First-principles data

Q: What does GGA-PBE give for Se replacing As (next to 1 Sn and 3 Zn) in ZnSnAs<sub>2</sub> (zinc tin arsenide) (space group R3m) (x_Se = 7.14%)?
A: The lattice parameter a is 4.227 Å, the c-axis length is 20.62 Å, the ⟨d<sub>NN</sub>⟩ (dopant site, 4-fold coordination) is 2.611 Å and the change in cell volume per atom is 1.066 %.

Q: What does GGA-PBE give for In substituting for Si (site 2 of 3) in Ge11Si3 (space group Cm) (1 in 9) (remark: doubtful)?
A: The ΔE<sub>sub</sub> is 0.49 eV.

Task: estimate the GGA-PBEsol result for ordered Cd<sub>0.75</sub>Hg<sub>0.25</sub>Se (space group P-43m).
Answer: lattice parameter a 6.104 Å

Q: What does GGA-PBEsol give for the neutral H interstitial in face-centered cubic titanium (periodic cell with 36 atoms)?
A: The largest host-atom relaxation distance is 0.039 Å.

Q: What does GGA-PBE give for Sb substituting for Nb (site 2 of 2) in TaNb3C4 (space group P-6m2) (1 in 12) (remark: doubtful: it includes the strain energy of another functional's geometry)?
A: The ΔE<sub>sub</sub> is 5.73 eV.

Q: What does r²SCAN+rVV10 give for Cl replacing Se (site 4 of 4) in PbSnGe<sub>2</sub>Se<sub>4</sub> (space group Pm) ((001) biaxial strain ε<sub>∥</sub> = +2.25% (ordered-cell indexing), 6.25% Cl)?
A: The theoretical largest energy gap near the Fermi level is 1.015 eV and the theoretical E<sub>gap</sub> (HOMO-LUMO) is 0.000 eV.

Task: estimate the GGA-PBEsol result for a (0001) slab of ilmenite-type lithium niobate (4.7 Å thin film).
Answer: ionisation energy 6.66 eV

Q: What does PET-OMAD-S+D3(BJ) (machine-learned potential) give for SnZnBr<sub>6</sub> (space group R3)?
A: The softest optical mode frequency at q = 0 (negative if unstable) is 60.57 1/cm.

Task: estimate the PBEsol+D3(BJ) result for Bi replacing Te (site 1 of 2) in ordered In<sub>0.75</sub>Ga<sub>0.25</sub>Te<sub>0.5</sub>Se<sub>0.5</sub> (space group P3m1) (sublattice concentration 1/8) (remark: doubtful: the moment doesn't fit the electron count, so bands are partly filled on this k-mesh).
Answer: net magnetic moment of the simulation cell (spin only) 0.555 μ_B and maximum site-projected spin moment 0.110 μ_B

Q: What does GGA-PBE give for Ti<sub>5</sub>HfC<sub>3</sub>N<sub>3</sub> (space group Pm)?
A: The lattice parameter a is 5.332 Å, the cell parameter along the b axis is 3.076 Å and the c-axis length is 7.529 Å.

Task: estimate the GGA-PBEsol result for a neutral Si vacancy in HfPdSi (space group Pnma) (24-atom cell, from the pure elements) (remark: doubtful: it includes the strain energy of another functional's geometry).
Answer: ΔE<sub>f</sub> 3.74 eV

Task: estimate the r²SCAN result for a neutral La-on-Li antisite defect in In<sub>6</sub>LaLi (space group P4/mmm) (periodic cell with 32 atoms).
Answer: density of states within about 0.4 eV of the Fermi energy 0.459 states/eV per atom

Q: What does rev-vdW-DF2 give for Si replacing Bi (site 2 of 2) in GeBi<sub>2</sub>Te<sub>4</sub> (space group R3m) (sublattice concentration 1/8)?
A: The lattice parameter a is 4.297 Å, the c-axis length is 41.71 Å, the ⟨d<sub>NN</sub>⟩ (dopant site, 6-fold coordination) is 2.992 Å and the change in cell volume per atom is -2.403 %.

Task: estimate the GGA-PBE result for N replacing O (7-fold site) in TaRbCs<sub>2</sub>O<sub>8</sub> (space group I-42m) (sublattice concentration 1/16).
Answer: net magnetic moment of the simulation cell (spin only) 1 μ_B and maximum site-projected spin moment 0.743 μ_B

Q: What does PBE+D3(BJ) give for a sheet of Sn2S3Se (space group Pm) (1 layer)?
A: The theoretical min. direct gap is 1.135 eV.

Q: What does GGA-PBE give for a (100) slab of ordered Hf<sub>0.75</sub>Zr<sub>0.25</sub>N (space group Imm2) (6.3 Å thin film)?
A: The density of states within about 0.2 eV of the Fermi energy is 0.600 states/eV per atom.

Task: estimate the PET-OMat-S (machine-learned potential) result for ordered HfGe<sub>0.5</sub>Si<sub>1.5</sub>N<sub>4</sub> (space group Cm).
Answer: maximum zone-centre phonon frequency ω<sub>max</sub> of the modelled cell 986.6 1/cm

Task: estimate the r²SCAN result for Pb replacing Al in ordered AlAs<sub>0.75</sub>P<sub>0.25</sub> (space group P-43m) (sublattice concentration 1/16).
Answer: net magnetic moment of the simulation cell (spin only) 0.925 μ_B and maximum site-projected spin moment 0.102 μ_B

Task: estimate the PET-MAD-S 1.6 (machine-learned potential) result for the (110) surface of tetragonal WSi2 (space group I4/mmm) (11.4 Å film).
Answer: E<sub>surf</sub> 2.25 J/m²

Q: What does GGA-PBE give for the (11-20) surface of Hg2AsI (space group R3m) (4.4 Å film)?
A: The ionisation energy is 5.56 eV.

Task: estimate the GGA-PBEsol result for a (10-10) slab of In (indium) (space group P6<sub>3</sub>/mmc) (8.6 Å thin film).
Answer: nearest-neighbor distance averaged over all atoms 3.272 Å, extent of the slab's atomic coordinates along the surface normal 7.452 Å and minimum interatomic distance 3.266 Å

Task: estimate the GGA-PBE result for O substituting for N (site 3 of 4) in Si2GeN4 (space group P21/m) (1 in 16).
Answer: ΔE<sub>sub</sub> -0.16 eV

Q: What does LDA (VWN) give for a (001) slab of FeMnO<sub>2</sub> (space group I4<sub>1</sub>/amd) (8.9 Å thin film)?
A: The magnetization M is 2.11 μB per atom.

Q: What does DFT-LDA give for CoHfB (space group P-62m) (remark: doubtful: the average over energy may be far from the value at the Fermi level itself, and can even change the other way)?
A: The density of states within about 0.4 eV of the Fermi energy is 0.431 states/eV per atom.